Computed values

Mo1 Sn2 Te8 W1 (space group No. 156) by rVV10 → energy of formation 0.03 eV/atom